Computed values

bare W(110) versus amorphous Si3N4 with 4.3 NH2 and 4.3 NH per nm², initial uptake of triethylaluminium after the inhibitor (dimethylamino)trimethylsilane (100 Pa; a full layer wherever it stays), precursor at 10 Pa
functional: transition-state theory on r2SCAN+rVV10 (no better than guessing on published processes)
remark: this method missed its lab check on sticking probabilities; first steps on ideal surfaces, not a film's selectivity; one patch of a glass that a learned potential made; the slab has a lower form; this approach missed its lab check on selectivity; uptake on W(110) is rough
log10 of the uptake rate ratio of W(110) to Si3N4 at 150 °C: -6.0
log10 of the uptake rate ratio of W(110) to Si3N4 at 250 °C: -6.1